According to HSE06 (relaxed in HSE06), interstitial hydrogen in amorphous indium silicon zinc oxide (In:Si:Zn = 3:1:2) (sample #5 (145 atoms), Fermi level at the CBM, relative to ½H$_{2}$) (remark: a learned potential made the glass; the activation energy is too high, to judge by measurements on In-Ga-Zn oxides; the highest saddle's energy is only estimated) has a sum of the lowest formation energy and the long-range migration barrier, charge +1 of 0.20 eV.
According to r²SCAN, interstitial H in amorphous In-Sn-Zn oxide (In:Sn:Zn = 1:1:1) (150-atom sample no. 4, Fermi level at the conduction band minimum, against ½H2) (remark: a learned potential made the glass; the activation energy is too high, to judge by measurements on In-Ga-Zn oxides) has a sum of the lowest formation energy and the long-range migration barrier, charge +1 of -0.37 eV.